Computed values

Compound & Space group & System & Theory & Remark & Result \\
\hline
pseudomorphic Re on Rh(100) & - & - & rev-vdW-DF2 & the same calculation in r2SCAN+rVV10 missed its lab check on wetting & formation energy per atom of monolayer 1 relative to the unstrained bulk metal (negative = wetting) 0.57 eV; layer 2 addition energy per atom, relative to the equilibrium bulk metal 0.03 eV; layer 3 addition energy per atom, relative to the equilibrium bulk metal -0.01 eV; Δγ = (E$_{ML}$/sub − E$_{sub}$ − N E$_{bulk}$)/A 1.25 J/m^2; −E$_{ads}$ per atom for the first monolayer, relative to free atoms (positive = bound) 7.52 eV; energy per atom to bury the first monolayer beneath the top substrate layer -1.08 eV \\
D022 NbAl$_3$ & - & (001) surface orientation, [100] transport direction, no grain boundaries, purely diffuse surface scattering, D0_22-ordered tetragonal phase & r2SCAN + a Boltzmann size-effect model & not checked against measurements; its bulk resistivity comes from a calculation that missed its lab check & resistivity at 295 K for a film thickness of 5 nm 70.2 micro-ohm cm; resistivity at 295 K for a film thickness of 10 nm 49.8 micro-ohm cm; resistivity at 295 K for a film thickness of 20 nm 38.4 micro-ohm cm \\
Si & - & Au-C pair (Au$_{\mathrm{Si}}$–C$_{\mathrm{i}}$), charge 0, spin 3/2, about Cs symmetry, nucleus: Si with 4 Si at 2.32 to 2.36 Å, 3.39 Å from the atom with the most spin, mean of 2 alike & DFT-HSE06 & a state with opposed spins is lower; the ground state is unsure; the isotropic part lacks core polarization & isotropic part of the ²⁹Si hyperfine tensor -13.4 MHz; A$_{dip}$(²⁹Si) (A∥ = A$_{iso}$ + 2A_dip) -3.27 MHz \\
amorphous phase of In-Ga-Zn-O with 5:1:3 cation stoichiometry & - & O atom (neighbours Ga at 1.95 Å (which has 4 O), In at 2.10 Å (6 O), In at 2.12 Å (6 O); 3.27 Å from the defect) at an O vacancy (charge 0; the missing O was bonded to 1 Ga and 2 Zn; nearest metals Ga at 1.6 Å, Zn at 1.7 Å, Zn at 1.7 Å, Zn at 3.0 Å and Zn at 3.2 Å), 1 eV broadening, energies calibrated against the measured ZnO peak & r2SCAN with half a core hole & such values missed their lab check; a learned potential made the glass & X-ray absorption onset E$_{onset}$ at the O K edge (0.25 Mb criterion) 531.41 eV; E$_{centroid}$ (O K-edge XAS, 528–548 eV) 538.70 eV; O K-edge XANES peak energy (peak 1 of 3) 533.4 eV; energy position of oxygen K-edge XANES peak 2 of 3 538.0 eV; energy of the 3rd of 3 absorption maxima at the oxygen K edge 545.1 eV \\
TiN (100), bare & - & reaction Ru(tmm)(CO)3 → Ru(tmm)(CO)2* + CO* (Ru(tmm)(CO)3 = tricarbonyl(trimethylenemethane)ruthenium) at a full inhibitor layer of hexafluoroacetylacetone (enol) (bound by Hhfac → C5HO2F6* + ½ H2; 2.8 per nm²), less one molecule per cell,, 1.78 nm² slab cell, gas phase at 10 Pa & transition-state theory on optB88-vdW//r2SCAN+rVV10 & not checked against measurements; its electronic state is in doubt; the inhibitors move aside, over an unknown barrier; the product can fall back, so it assumes a further step that takes 1 s; with estimated vibrations & log10 of the site-normalised net rate (s⁻¹) at 150 °C, parallel reactions not considered -17.7; log10 of the site-normalised net rate (s⁻¹) at 250 °C, parallel reactions not considered -16.9; log10 of the site-normalised net rate (s⁻¹) at 350 °C, parallel reactions not considered -16.3 \\
Ni$_2$Al$_3$ intermetallic & P$\bar{3}$m1 & (10$\bar{1}$0)-oriented surface, outer planes as cut: AlNi/AlNi/Al/AlNi at depths of 0.0/1.2/2.3/3.5 Å, axes: 4.0 × 4.0 × 4.9 Å & rev-vdW-DF2 & not checked against measurements & γ$_{surf}$ (at mid-range chemical potentials) 2.19 J/m^2; γ$_{surf}$ (Al-poor limit) 2.10 J/m^2; γ$_{surf}$ (Al-rich limit) 2.27 J/m^2 \\
otherwise H-terminated Si(001)-(2×1) with a top layer of Ge & - & reaction AsHC(CH3)3* → AsH2* + CH2C(CH3)2(g) (β-hydride elimination; the group's β H atom goes to the As atom that bore the alkyl) at the two atoms of one dimer (Ge-AsHC(CH3)3 and Ge-H), 2.36 nm² supercell & RPBE//r2SCAN+rVV10 & not checked against measurements & energy change of reaction, final state = separated products 0.41 eV; ΔE$_{rxn}$ (adsorbed products, before desorption) 0.50 eV; desorption energy of the gaseous product -0.09 eV \\
trisilylamine adsorbed on β-Si3N4(0001) with 6.0 F and 6.0 NH per nm² & - & 0.67 intact molecules per nm² & r2SCAN+rVV10 & - & closest nonbonded contact between adsorbate Si and surface F 3.07 Å; largest change in Si-N bond length on adsorption 0.015 Å \\
gaseous SnCl4(thf)⁻ & - & doublet, in loosely held pieces, anion of: tetrachloro(tetrahydrofuran)tin & ωB97X-D3(BJ) & - & closest Sn-Cl distance 2.383 Å; d(Sn–O) 5.830 Å \\
dissociation of adsorbed CH$_3$CH$_2$CH$_2$CH$_2$ into CH$_3$CH$_2$CH$_2$CH* and H* on Al-terminated θ-CuAl$_2$(001) & - & - & rev-vdW-DF2 & not checked against measurements & reaction energy relative to isolated adsorbed species, without coadsorbate interactions 0.03 eV \\
monoclinic ZrO$_2$ & - & F-H pair (F$_{\mathrm{O}}$–H$_{\mathrm{i}}$), charge 0, at a 3-fold site of O, C1 symmetry, atom: the defect's H, with 3 Zr, 1 F and 3 O as neighbours & DFT-r2SCAN & - & on-site IFC along the stiffest principal axis (rest of the lattice fixed) 6.86 eV/Å²; on-site IFC (intermediate axis, other atoms fixed) 6.40 eV/Å²; on-site force constant along the softest direction (all other atoms fixed) 2.97 eV/Å²; E$_{ZP}$(H) − E$_{ZP}$(D) in the harmonic approximation 64 meV \\
indium gallium zinc oxide InGaZnO$_4$ & P2/m & Si-Si pair (SiGa–SiGa), Ga and Zn ordered in rows, charge +2, Ci but nearly C2h symmetry, local vibrational mode: the 2nd highest of 8 & RPBE at r2SCAN's lattice & its lab check passed, but had no case like this & harmonic wavenumber 912 cm⁻¹ \\
Al_i in amorphous MgAl$_2$O$_4$ & - & total charge +3, E$_F$ halfway between the band edges, sample mean over cells with the metal at each cell's lowest-energy site & HSE06 on r2SCAN geometries & not checked against measurements; a learned potential made the glass & E$_{sol}$ (ref. free Al atom) -5.89 eV \\
amorphous In-Zn-O with In:Zn = 1:1 & - & O atom (bonded to 3 In and 1 Zn; 3.37 Å from the defect) at an O vacancy (charge 0; the missing O was bonded to 4 In; nearest metals In at 1.9 Å, In at 2.1 Å, In at 2.2 Å, In at 2.4 Å and Zn at 3.5 Å) & DFT-r2SCAN & such values missed their lab check; a learned potential made the glass; it may ionize in a larger cell & ¹⁷O C_Q -3.06 MHz; EFG asymmetry parameter η 0.85 \\
gaseous SOF4 & - & name: thionyl tetrafluoride & ωB97M-V without VV10//ωB97X-D3(BJ) & - & permanent dipole moment (PDM) 1.22 D \\
short-circuited Ru(0001)/Hf$_{0.5}$Zr$_{0.5}$O$_2$(001)/Ru(0001) capacitor with a polar Pca2_1 film & - & 8 cation planes thick, ordered alloy, hcp Ru strained to fit the film, abrupt single-domain model, polarization counted from cubic fluorite, planes counted from the interface that the polarization points away from & r2SCAN+rVV10 & not checked against measurements; the electrode is strained by up to 5.9% & polar cation–anion off-centring along the film normal in cation layer 2 0.30 Å; polar cation–anion off-centring along the film normal in cation layer 3 0.31 Å; polar cation–anion off-centring along the film normal in cation layer 4 0.31 Å; polar cation–anion off-centring along the film normal in cation layer 5 0.31 Å; polar cation–anion off-centring along the film normal in cation layer 6 0.32 Å; polar cation–anion off-centring along the film normal in cation layer 7 0.34 Å \\
clean h-La$_2$O$_3$(0001) & - & reaction La(HCOO)3* + 3 H* (on O) → La vacancy holding 3 H + La(HCOO)3(g) at a top La atom (originally bonded to 6 O), 1.20 nm² supercell & r2SCAN+rVV10 & not checked against measurements & E$_{des}$ of the etch product 4.99 eV \\
Cu(111) under a methylated silica monolayer that faces it with 4 metal-bound oxygens per Si8O12 cell & - & simplified model of a low-permittivity dielectric & r2SCAN+rVV10 & an idealized interface & smallest Cu-O interatomic separation 2.04 Å; smallest Cu-Si interatomic separation 3.15 Å; work function including the monolayer's own dipole 3.80 eV; Bader charge of the monolayer per cell -2.64 e \\
gas-phase dissociation C2F5CH=CH2⁺ → C2F5 + C2H3⁺ & - & parent molecule: 3,3,4,4,4-pentafluoro-1-butene & ωB97M-V//ωB97X-D3(BJ) & not checked against measurements & ΔE of dissociation at 0 K 2.20 eV \\
the aqueous cleavage of the Si-O bond of SiF3-OAs(OH)2 (a cluster model of arsenic-doped oxide) by water & - & 3 further explicit waters, in pure water, associative path & r2SCAN-D4/SMD//B3LYP-D4 & this method missed its lab check & ΔG of the product complex vs. separated reactants (25 °C) -1.8 kJ/mol \\
Ge vacancy near the interface of pseudomorphic Si$_{0.75}$Ge$_{0.25}$ on Si(001) & - & z = 3.4 Å into Si$_{0.75}$Ge$_{0.25}$, with z = 0 at interface 1, site surrounded by 2 Ge and 2 Si nearest neighbours & HISS & one site in one model; shallow levels aren't counted; includes a wider rearrangement of the stack & lowest-energy charge state with the Fermi level at the Si$_{0.75}$Ge$_{0.25}$ valence band edge 0.00 e; stable charge q at the Si$_{0.75}$Ge$_{0.25}$ conduction-band edge Fermi level position -2 e \\
gas-phase reaction TiCpEt3 → TiCpEt2 + Et & - & - & a collision-limit estimate on ωB97M(2)//PBE0-D3(BJ) & not checked against measurements & log10 of an upper bound on the high-pressure rate constant in s⁻¹ at 200 °C -4.3; log10 of an upper bound on the high-pressure rate constant in s⁻¹ at 300 °C -0.1; log10 of an upper bound on the high-pressure rate constant in s⁻¹ at 400 °C 2.8 \\
amorphous SiO2 between TaN(001) electrodes with 4.0 more O per nm² & - & Ta atom (bonded to 6 N at 2.15 to 2.23 Å and 1 Ta at 2.73 Å; 2.3 Å into the electrode from the electrode's outer plane) in a stack & LAK ΔSCF on r2SCAN geometries & atoms' shifts narrowly missed their lab check; one small model of the interface & shift in Ta 4f core-electron binding energy (CEBE) on going from TaF$_5$ gas (vacuum-level zero) to the solid (Fermi-level zero) -11.95 eV; Ta 4f core-level shift (CLS) with respect to the mean line inside the electrode -0.22 eV \\
Si dangling bond with three C neighbors and an added F atom near the 4H-SiC(11$\bar{2}$0)/SiO$_2$ interface & - & 4H-SiC side, 0.8 Å from interface no. 2 & HISS & one site in one model; the site was built around H, so may be tight; a lower structure may be missing; not checked against measurements & F binding energy at fixed charge state q = 0 (free-atom reference, positive = bound) 6.03 eV; binding energy of F relative to the gas-phase atom (Fermi energy at the valence-band maximum of 4H-SiC, positive if favourable) 4.04 eV; fluorine binding energy referenced to the isolated atom (Fermi energy at the center of the 4H-SiC bandgap, positive if favorable) 5.88 eV; E$_b$ vs. free F atom (E$_F$ = E$_c$ of 4H-SiC, > 0 if bound) 5.78 eV \\
a-HfO$_2$ with an areal fluorine density of 6.7×10¹⁴ cm⁻² & - & ligand transfer F* + HI → I* + HF, which hands I to a top Hf atom (originally bonded to 5 F and 1 O), 1.19 nm² supercell & HSE06-D3(BJ)//r2SCAN+rVV10 & r2SCAN+rVV10 missed its lab check on barriers; one patch of a glass that a learned potential made; the barrier may be largely the molecule's release from another site; the products lie above the transition state; the saddle covers only part of the step; the surface is metastable, as it has a lower form & activation barrier relative to the adsorbed state 0.77 eV; transition state energy with respect to the separated reactants 0.06 eV; overall barrier including desorption (largest rise from any state to a later one) 0.77 eV \\
S substituting for Si at the coincidence interface of C54 TiSi2(001) with two sheets of graphene & - & one solute atom per 0.59 nm², matched at 1:4 surface cells, rotated by 0.1°, graphene strained by -2.8% and -3.4%, with a the shortest axis and c the longest & RPBE+D4 & the same calculation in r2SCAN missed its lab check; an idealized interface, with no sites tried inside the graphene & effect of solute on work of separation, per solute atom, Rice-Wang (positive = cohesion-enhancing, negative = embrittling), TiSi$_2$-side fracture surface carrying the solute -0.10 eV \\
bare W(110) & - & reaction thiophene → C4H4S* (with its ring open), 1.13 nm² cell, gas at 10 Pa & transition-state theory on r2SCAN+rVV10 & this method missed its lab check on sticking probabilities; the saddle may be that of another motion & activation energy for reaction out of the adsorbed state from the Arrhenius equation at 250 °C 0.07 eV; log10 of the prefactor of the reaction from the adsorbed state in s⁻¹ at 250 °C 12.7; log10[k(250 °C)/s⁻¹] for the adsorbed precursor state reacting 12.0; log10 of the reverse rate constant in s⁻¹ at 250 °C -3.8; log10 of the reactive sticking coefficient at 250 °C 0.0 \\
rutile GeO2 & P42/mnm & N on O's site, charge 0, spin 1/2, about C2v symmetry, nucleus: Ge with 6 O at 1.88 to 1.91 Å, 4.35 Å from the atom with the most spin & PBEsol on HSE06 geometries & the isotropic part lacks core polarization & isotropic ⁷³Ge hyperfine constant 1.54 MHz; ⁷³Ge axial hyperfine parameter b (defined by A∥ = a + 2b) 0.03 MHz \\
wurtzite GaN & P63mc & Hf on Ga's site & r2SCAN with HSE06 band edges & a further charge may be stable; this method missed its lab check & q$_{max}$ (stable charge states) 1 e; lowest thermodynamically stable charge state 0.00 e \\
gaseous ZrCpCl & - & name: chloro(cyclopentadienyl)zirconium & B2GP-PLYP-D3(BJ)//ωB97X-D3(BJ) & the singlet is spin-contaminated, so the true gap is probably about twice this & singlet–triplet splitting ΔE$_{ST}$ (singlet minus triplet, no ZPE) 0.14 eV \\
the aqueous cleavage of the Si-N bond of SiH-NH at a corner of the cage Si4(NH)6, whose other corners bear H (a cluster model of silicon nitride) by acid hydrolysis with H3O⁺ & - & 3 further explicit waters, etchant at 1 mol/L, associative path & ωB97M-V/SMD//B3LYP-D4 & this method missed its lab check; rough, as its top isn't a saddle; ωB97M-V's Si-N barriers are far below those from measured etch rates & largest free energy barrier at 25 °C measured from the reactants or any preceding minimum 5.5 kJ/mol; log10 of the pseudo-first-order Eyring rate constant per bond in s⁻¹ at 25 °C and 1 mol/L etchant 11.8 \\
pristine Cu(111) & - & reaction HexSH → SH* + C6H13* (HexSH = hexanethiol), surface cell area 0.88 nm² & rev-vdW-DF2//r2SCAN+rVV10 & r2SCAN+rVV10 missed its lab check on barriers; crowded by its periodic images & activation energy from the adsorbed state 1.06 eV; E$_{TS}$ relative to the separated reactants -0.03 eV \\